Simulation summary

HSE06 + spin-orbit coupling run on LaInWO₆ (space group P-31c), mobile electrons finished: S (600 K, doping 1e+18 cm⁻³) = -589 uV/K, S (600 K, doping 1e+19 cm⁻³) = -392 uV/K, S (600 K, doping 1e+20 cm⁻³) = -207 uV/K, S (600 K, doping 1e+21 cm⁻³) = -82 uV/K